{"formula": "N vacancy near the interface of Si3N4 on polar Al0.25Ga0.75N surfaces", "case": "1.5 Å into the a-Si3N4 layer from interface 1 with the (0001) metal face of Al0.25Ga0.75N, bonded to 1 Ga and 2 Si", "xc": "DFT-r2SCAN", "remark": "one site in one model; a metastable level in HSE06; the defect moves or rebonds away from this site; not converged with the cell's size; the same calculation in HSE06 missed its lab check", "E(+1/0) − EV, with EV of Al0.25Ga0.75N [eV]": 2.07, "E(0/-1) − EV, with EV of Al0.25Ga0.75N [eV]": 1.61}